Calculated properties

HSE06 on r2SCAN geometries gives a Zn atom (bonded to 5 O; 3.96 Å from the defect) at interstitial H (charge +1; as a hydroxyl; nearest metals Zn at 2.5 Å, Zn at 2.5 Å, Zn at 2.5 Å, Zn at 2.6 Å and Zn at 2.7 Å) in amorphous In-Zn oxide (In:Zn = 1:5) (remark: such values missed their lab check; a learned potential made the glass) a C_Q(⁶⁷Zn) of 17.7 MHz. optB88-vdW gives carbon (P6_3/mmc) (graphitic phase, sheared on the (0001) plane in the [1-100] direction, remaining stresses zero) (remark: so low a stress is rough, and there may be a later peak) a shear stress based on instantaneous area at a shear strain γ of 7.4% of 0.17 GPa, a shear stress based on instantaneous area at a shear strain γ of 7.9% of 0.17 GPa, a shear stress based on instantaneous area at a shear strain γ of 8.8% of 0.14 GPa and a shear stress based on instantaneous area at a shear strain γ of 10.5% of 0.02 GPa. r2SCAN+rVV10 gives the reaction Zn-O-H* + HfCl4 → Zn-O-HfCl3* + HCl (next cycle's ligand exchange; following O-H* + ZnMe2 → O-ZnMe* + CH4 and then O-ZnMe* + H2O → O-Zn(OH)* + CH4; the grafted Zn is bonded to one O and one OH of the surface) on α-cristobalite SiO2(101) with 4.9 single silanols per nm² (1.63 nm² cell) (remark: not checked against measurements) an energy of adsorption before reaction, with negative values for bound states of -1.97 eV, a reaction energy with both reactants and products at infinite separation of -0.34 eV, an energy of the adsorbed products relative to the separated reactants, before desorption of -0.68 eV and a desorption energy of the volatile product of 0.34 eV. PBE0-D3(BJ)//ωB97X-D3(BJ) predicts that the reactant complex of the gas-phase ligand exchange ScCp3 + Al(CH3)3 → Sc(CH3)Cp2 + Al(CH3)2Cp (singlet) (remark: not checked against measurements) has an enthalpy at 298 K with respect to the infinitely separated reactants of -40.5 kJ mol⁻¹. RPBE ΔSCF on r2SCAN+rVV10 geometries gives a C atom (bonded to H and 2 C) of intact adsorbed pyridine on clean Ru(0001) surface (coverage = 0.99/nm2) (remark: not checked against measurements) a core-level C 1s binding-energy shift (relative to C bonded to H and 2 C in gaseous pyridine, 1.39 and 1.39 Å from its heavy neighbours, after adding the adsorbate-free surface's work function) of -1.51 eV. PBE0-D3(BJ)//ωB97X-D3(BJ) predicts that the reactant complex of the gas-phase ligand exchange NbBr5 + Al(C2H5)3 → Nb(C2H5)Br4 + Al(C2H5)2Br (singlet) (remark: not checked against measurements) has an enthalpy at 298 K with respect to the infinitely separated reactants of -45.0 kJ mol⁻¹. LAK + Landauer transport gives the Σ5 (310)[001] symmetric tilt GB in CsCl-type NiAl with Mg on Ni sites (solute coverage of 3.86 nm⁻²) (remark: the same calculation in r2SCAN missed its lab check on pure metals' clean boundaries; the solute changed the boundary's structure; may not be converged) an additional specific resistance due to the solute of 0.365 fΩ m², an areal resistance of 0.959 fΩ m², an average reflection probability R of 48.9 % and a Landauer conductance per unit area of 0.5099 ×10¹⁵ S/m². DFT-PBEsol gives W-doped polar orthorhombic (Pca2_1) HfO2 with W on 12.5% of the cation sites and compensating vacancies on 6.25% of the cation sites (zero stress, one Hf26W4O64 SQS supercell, best unconstrained minimum-energy path found for switching 32 f.u.) (remark: not checked against measurements; the path passes a structure below both polar states; the saddle is unconfirmed) a polarisation switching barrier of 22.1 meV per formula unit.